Calculations on RbF·2H2O (Pmc21) with DFT (r2SCAN) yield a r2SCAN gap without the coupling of 5.83 eV.
With DFT (r2SCAN), we obtain for GePH (Cmc21) a r2SCAN gap without the coupling of 1.58 eV.
With DFT (r2SCAN), we obtain for C8H5N4NaO4 (P-1) a r2SCAN gap without the coupling of 1.79 eV.
With DFT (r2SCAN), we obtain for SrInBr2Cl (P21/m) a r2SCAN gap without the coupling of 3.13 eV.
Calculations on Li2CeHgSe4 (P2/m) with DFT (r2SCAN) yield a r2SCAN gap without the coupling of 0.38 eV.
Calculations on K2PbCl8 (C2/m) with DFT (r2SCAN) yield a r2SCAN gap without the coupling of 1.85 eV.
With DFT (r2SCAN), we obtain for Cs2Pb(NO3)2Cl2 (I41/amd) a r2SCAN gap without the coupling of 3.12 eV.
With DFT (r2SCAN), we obtain for C12H10Cl2N2O2 (P-1) a r2SCAN gap without the coupling of 3.46 eV.
With DFT (r2SCAN), we obtain for CsAsP2O8 (P-3) a r2SCAN gap without the coupling of 4.22 eV.
Calculations on C20H16Cl6N4O4 (P-1) with DFT (r2SCAN) yield a r2SCAN gap without the coupling of 0.86 eV.
Calculations on cubic PMW with DFT (r2SCAN) yield a r2SCAN gap without the coupling of 2.81 eV.
Calculations on TlBa2LaF8 (I-4m2) with DFT (r2SCAN) yield a r2SCAN gap without the coupling of 5.27 eV.
With DFT (r2SCAN), we obtain for Rb4Au2O (I4/mmm) a r2SCAN gap without the coupling of 0.56 eV.
Calculations on NZP-type calcium titanium phosphate with DFT (r2SCAN) yield a r2SCAN gap without the coupling of 3.34 eV.
With DFT (r2SCAN), we obtain for MgHgBr4 (R-3m) a r2SCAN gap without the coupling of 2.62 eV.
Calculations on CsAgTiO3 (C2/c) with DFT (r2SCAN) yield a r2SCAN gap without the coupling of 2.23 eV.
Calculations on FrCuMgSe2 (Cmme) with DFT (r2SCAN) yield a r2SCAN gap without the coupling of 2.37 eV.
With DFT (r2SCAN), we obtain for Li3Pb2PaSe6 (C2/m) a r2SCAN gap without the coupling of 1.25 eV.
Calculations on SrLaSe2F (P4/nmm) with DFT (r2SCAN) yield a r2SCAN gap without the coupling of 0.43 eV.
Calculations on Sr2MgGe2O7 (P-421m) with DFT (r2SCAN) yield a r2SCAN gap without the coupling of 4.38 eV.
With DFT (r2SCAN), we obtain for Cs2LiIr(CN)6 (Fm-3m) a r2SCAN gap without the coupling of 5.92 eV.
With DFT (r2SCAN), we obtain for BaAuScSe2S (Cmcm) a r2SCAN gap without the coupling of 1.13 eV.
With DFT (r2SCAN), we obtain for Ta3SCl7 (Cm) a r2SCAN gap without the coupling of 1.10 eV.
Calculations on La2O2(O2) (C2/m) with DFT (r2SCAN) yield a r2SCAN gap without the coupling of 3.96 eV.
Calculations on Mg9Si5 (P63/m) with DFT (r2SCAN) yield a r2SCAN gap without the coupling of 0.06 eV.
With DFT (r2SCAN), we obtain for SrCdZnO3 (P21/m) a r2SCAN gap without the coupling of 1.72 eV.
With DFT (r2SCAN), we obtain for KSn4(PO4)3 (R3c) a r2SCAN gap without the coupling of 4.15 eV.
Calculations on BeCN2 (Cm) with DFT (r2SCAN) yield a r2SCAN gap without the coupling of 2.65 eV.
Calculations on ordered SrTe0.5S0.5 (P4/mmm) with DFT (r2SCAN) yield a r2SCAN gap without the coupling of 2.34 eV.
With DFT (r2SCAN), we obtain for UMoO6 (uranyl molybdate) (P21/c) a r2SCAN gap without the coupling of 2.60 eV.
Calculations on YBiO4 (I41/a) with DFT (r2SCAN) yield a r2SCAN gap without the coupling of 1.43 eV.
Calculations on Mg2ZnO3 (Cmc21) with DFT (r2SCAN) yield a r2SCAN gap without the coupling of 3.18 eV.